Computed values

adsorbed H2O on the Si-terminated (111) surface of NiSi2 at a preadsorbed Si coverage of 15.6 atoms nm⁻², simulation cell of 1.15 nm² in the surface plane
functional: optB88-vdW//rev-vdW-DF2
remark: the same calculation in rev-vdW-DF2 missed its lab check on clean surfaces; it binds differently on the clean surface
change in adsorption energy relative to the clean surface (positive = weaker binding): 0.04 eV

CH3CHOH(ads) on CO-precovered Ru(0001) with a CO areal density of 9.8 × 10^14 cm⁻², simulation cell of 1.02 nm² in the surface plane
functional: optB88-vdW//rev-vdW-DF2
remark: the same calculation in rev-vdW-DF2 missed its lab check on clean surfaces; includes a transfer of charge that depends on the cell, and is probably overstated; it binds differently on the clean surface
change in adsorption energy relative to the clean surface (positive = weaker binding): 0.00 eV

CH3O adsorbed on Rh(111) precovered with 1.3 acac per nm², 1.57 nm² cell, acac: acetylacetonate
functional: r2SCAN+rVV10//rev-vdW-DF2
remark: the same calculation in rev-vdW-DF2 missed its lab check on clean surfaces; the slab's lower magnetic state isn't used; the clean surface's cell may differ in width
change in adsorption energy relative to the clean surface (positive = weaker binding): -0.02 eV

CH3(ads) on (CH3)3CN-precovered Mo(321) with a (CH3)3CN areal density of 3.0 × 10^14 cm⁻², simulation cell of 1.67 nm² in the surface plane
functional: rev-vdW-DF2
remark: this method missed its lab check on clean surfaces; the layer has a lower arrangement that the search missed; the search may have missed a lower arrangement of the layer; the clean surface was searched harder than the layer; the clean surface's cell may differ in width
change in adsorption energy relative to the clean surface (positive = weaker binding): 0.12 eV

adsorbed Ni(CH2CHCH2)2 on the Ni-terminated δ-phase Ni2Si(100) slab (lattice parameters b < a < c) with a preadsorbed I coverage of 4.8 nm⁻², simulation cell of 1.05 nm² in the surface plane
functional: rev-vdW-DF2
remark: this method missed its lab check on clean surfaces; close to its periodic image, so may depend on the cell's size; it binds differently on the clean surface
change in adsorption energy relative to the clean surface (positive = weaker binding): 1.92 eV

SiHI2 on silicon-terminated tetragonal MoSi2(112) with a pre-existing N(CH3)2 coverage of 4.0 per nm², simulation cell of 1.24 nm² in the surface plane
functional: RPBE//rev-vdW-DF2
remark: the same calculation in rev-vdW-DF2 missed its lab check on clean surfaces; the surface itself rearranges; an adsorbed state may be short-lived
change in adsorption energy relative to the clean surface (positive = weaker binding): 2.18 eV

CH3 on Si-terminated CoSi2(111) pre-covered with 3.4 EtCp nm⁻², simulation cell of 1.49 nm² in the surface plane
functional: RPBE//rev-vdW-DF2
remark: the same calculation in rev-vdW-DF2 missed its lab check on clean surfaces; the layer has a lower arrangement that the search missed; the clean surface's cell may differ in width
change in adsorption energy relative to the clean surface (positive = weaker binding): 0.24 eV

MoBr4* on Mo3Si(110) (Si-terminated) with 7.4 Cl per nm² pre-adsorbed, simulation cell of 1.35 nm² in the surface plane
functional: optB88-vdW//rev-vdW-DF2
remark: the same calculation in rev-vdW-DF2 missed its lab check on clean surfaces; the layer rearranges into a higher form than its reference, and a lower one may exist; it may split as it lands; it binds differently on the clean surface
change in adsorption energy relative to the clean surface (positive = weaker binding): 2.49 eV

MeCp-precovered Ir(111) (1.9 ligands/nm²) with adsorbed C2H5, simulation cell of 1.61 nm² in the surface plane
functional: optB88-vdW//rev-vdW-DF2
remark: the same calculation in rev-vdW-DF2 missed its lab check on clean surfaces; the clean surface's cell may differ in width
change in adsorption energy relative to the clean surface (positive = weaker binding): 0.01 eV

Al(N(CH3)2)3 adsorbed on Al/Ni-terminated NiAl(110) precovered with 3.0 (Cp) per nm², simulation cell of 1.64 nm² in the surface plane
functional: r2SCAN+rVV10//rev-vdW-DF2
remark: the same calculation in rev-vdW-DF2 missed its lab check on clean surfaces; it binds differently on the clean surface
change in adsorption energy relative to the clean surface (positive = weaker binding): 1.86 eV